Computed values

We ran EAM (force field) on L1₀-ordered AgAu (+3% strain along [100], no Poisson relaxation) and found that its wavenumber of the lowest-lying optical phonon at the Brillouin zone centre (negative if imaginary) is 90.81 cm-1.
When MgPb in Pmma is calculated with MACE-MPA-0 (machine-learned potential) (remark: doubtful), the wavenumber of the lowest-lying optical phonon at the Brillouin zone centre (negative if imaginary) is 16.57 cm-1.
When ordered In₀.₅Ga₀.₅S in R3m is calculated with PBE+D3(BJ), the wavenumber of the lowest-lying optical phonon at the Brillouin zone centre (negative if imaginary) is 55.37 cm-1.
When In2SbI in P63mc is calculated with PET-OMat-S+D3(BJ) (machine-learned potential), the wavenumber of the lowest-lying optical phonon at the Brillouin zone centre (negative if imaginary) is 13.08 cm-1.
When InGa4AlAs6 in P3m1 is calculated with MACE-MPA-0 (machine-learned potential), the wavenumber of the lowest-lying optical phonon at the Brillouin zone centre (negative if imaginary) is 31.52 cm-1.
When AuSSbSe in R3m is calculated with GGA-PBEsol, the wavenumber of the lowest-lying optical phonon at the Brillouin zone centre (negative if imaginary) is 37.38 cm-1.
When AlSb₂Sc in P4/mmm is calculated with SevenNet-l3i5 (machine-learned potential), the wavenumber of the lowest-lying optical phonon at the Brillouin zone centre (negative if imaginary) is -55.69 cm-1.
When Hf3TiO8 in P-4m2 (on the lattice of Hf3ZrO8) is calculated with GGA-PBEsol, the wavenumber of the lowest-lying optical phonon at the Brillouin zone centre (negative if imaginary) is -177.1 cm-1 and the average ε∞ is 5.981.
When Hf₂O₈TaZr in Pmm2 is calculated with MACE-MPA-0 (machine-learned potential), the wavenumber of the lowest-lying optical phonon at the Brillouin zone centre (negative if imaginary) is -110.8 cm-1.
When I₇SeTa₃ in P6₃mc (at 4 gigapascals) is calculated with PET-MAD-S 1.6+D3(BJ) (machine-learned potential), the wavenumber of the lowest-lying optical phonon at the Brillouin zone centre (negative if imaginary) is 27.52 cm-1.
We ran MACE-MPA-0 (machine-learned potential) on ordered W₀.₅Mo₀.₅O₃ in P4mm (+0.8% [100] uniaxial strain) and found that its wavenumber of the lowest-lying optical phonon at the Brillouin zone centre (negative if imaginary) is -123.8 cm-1.
We ran LDA on GaP in R-3m and found that its wavenumber of the lowest-lying optical phonon at the Brillouin zone centre (negative if imaginary) is 74.09 cm-1.
When Bi₃I₃Sb₄ in C2/m is calculated with PET-OMat-S (machine-learned potential), the wavenumber of the lowest-lying optical phonon at the Brillouin zone centre (negative if imaginary) is -50.31 cm-1.
We ran GGA-PBE on FMgNZn in P-6m2 and found that its wavenumber of the lowest-lying optical phonon at the Brillouin zone centre (negative if imaginary) is 133.6 cm-1.
When In₃P₂Sb in Cc is calculated with MACE-MPA-0+D3(BJ) (machine-learned potential), the wavenumber of the lowest-lying optical phonon at the Brillouin zone centre (negative if imaginary) is 43.20 cm-1.
When Cd3MgS2Se2 in Cmm2 is calculated with GGA-PBEsol, the wavenumber of the lowest-lying optical phonon at the Brillouin zone centre (negative if imaginary) is 45.05 cm-1.
We ran PET-MAD-S 1.6 (machine-learned potential) on AuAgSn2 in P-3m1 and found that its wavenumber of the lowest-lying optical phonon at the Brillouin zone centre (negative if imaginary) is 62.78 cm-1.
When ordered ZnSe₀.₅Te₀.₅ in P3m1 (biaxial ε∥ = -0.5%, (11-20) plane) is calculated with Stillinger-Weber (force field), the wavenumber of the lowest-lying optical phonon at the Brillouin zone centre (negative if imaginary) is 76.07 cm-1.
We ran Stillinger-Weber (force field) on a two-dimensional structure of ordered W₀.₅Mo₀.₅S₂ (+3% in-plane uniaxial strain perpendicular to the shortest lattice vector) and found that its wavenumber of the lowest-lying optical phonon at the Brillouin zone centre (negative if imaginary) is 138.9 cm-1.
We ran PET-OMat-S (machine-learned potential) on OsTcO6 in P4/mmm and found that its wavenumber of the lowest-lying optical phonon at the Brillouin zone centre (negative if imaginary) is -62.77 cm-1.
When IrSi in P2₁3 is calculated with CHGNet 0.3.0 (machine-learned potential), the wavenumber of the lowest-lying optical phonon at the Brillouin zone centre (negative if imaginary) is 70.61 cm-1.
When delafossite AgCoO₂ in R-3m is calculated with GGA-PBE, the wavenumber of the lowest-lying optical phonon at the Brillouin zone centre (negative if imaginary) is -51.55 cm-1.
We ran GGA-PBE on ordered GaP₀.₅Sb₀.₅ in P3m1 (in the Ga₂AsSb lattice) and found that its wavenumber of the lowest-lying optical phonon at the Brillouin zone centre (negative if imaginary) is 55.79 cm-1.
We ran PET-OMat-S (machine-learned potential) on pyrite-type RuTe₂ and found that its wavenumber of the lowest-lying optical phonon at the Brillouin zone centre (negative if imaginary) is 92.33 cm-1.
When a two-dimensional structure of Se₂Ti (under an in-plane biaxial strain of +3%) is calculated with GFN1-xTB (tight binding), the wavenumber of the lowest-lying optical phonon at the Brillouin zone centre (negative if imaginary) is 139.5 cm-1.
We ran MACE-MPA-0 (machine-learned potential) on FeLa₂O₆Ti in Amm2 and found that its wavenumber of the lowest-lying optical phonon at the Brillouin zone centre (negative if imaginary) is 31.11 cm-1.
We ran PET-OMat-S (machine-learned potential) on N₆TiW₅ in C2/m and found that its wavenumber of the lowest-lying optical phonon at the Brillouin zone centre (negative if imaginary) is -206.9 cm-1.
We ran LDA on ordered Ti₀.₅Hf₀.₅O₂ in F-43m (in the GeHfO₄ lattice) and found that its wavenumber of the lowest-lying optical phonon at the Brillouin zone centre (negative if imaginary) is -148.8 cm-1, its average ε∞ is 2.732, its static refractive index n(0) averaged over directions is 1.653 and its birefringence Δn (ne − no) is 0.000. Experimentally, Ti0.5Hf0.5O2 (orthorhombic, Pbcn) has a refractive index of 2.08 (film, at 550 nm, as deposited, XPS Hf:Ti 0.48:0.52).
We ran PET-OMat-S (machine-learned potential) on CoNbRhRu in Pmmm and found that its wavenumber of the lowest-lying optical phonon at the Brillouin zone centre (negative if imaginary) is 147.1 cm-1.
We ran PET-MAD-S 1.6 (machine-learned potential) on Sn2Bi2SeTe4 in Cm and found that its wavenumber of the lowest-lying optical phonon at the Brillouin zone centre (negative if imaginary) is -69.60 cm-1.
We ran MACE-MPA-0 (machine-learned potential) on ScCu2InO4 in P-3m1 and found that its wavenumber of the lowest-lying optical phonon at the Brillouin zone centre (negative if imaginary) is 36.12 cm-1.
When rutile O₂Ti (+1.5% (001) biaxial strain, out-of-plane dimension fixed) is calculated with GFN1-xTB (tight binding), the wavenumber of the lowest-lying optical phonon at the Brillouin zone centre (negative if imaginary) is -185.9 cm-1.